Simulation summary

formula  symmetry  method  formation energy [eV per atom]  experiment
rhombohedral IrCuTe3  R3m  PBE  -0.12  -
tetragonal Sn2PdOsTa2  P-4m2  r2SCAN+rVV10  -0.27  -
orthorhombic RuScB2  Pnma  r²SCAN  -0.76  -
tetragonal AlRbF4  P4/mmm  r²SCAN  -3.64  -
cubic BiPdZr  F-43m  r2SCAN+rVV10  -0.48  -
Na3Dy2(BO3)3  Amm2  r²SCAN  -2.90  -
trigonal Li3F2  P-3m1  r2SCAN+rVV10  -2.48  -
orthorhombic BiBr3  Immm  r2SCAN+D4  -0.79  BiBr3 (P21/c): formation enthalpy -276.1 kJ/mol (298 K)
monoclinic AuBi2GeTe5  P2/m  r2SCAN+rVV10  -0.13  -
cubic CaCs2GeBr6  Fm-3m  r2SCAN+rVV10  -1.72  -
triclinic CrHgF8  P-1  r2SCAN+rVV10  -1.95  -
tetragonal RbB5C  P4mm  r²SCAN  -0.11  -